Simulation summary

C1 N1 (space group No. 58) by evGW0@r²SCAN -> theoretical band gap E$_{g}$ 5.93 eV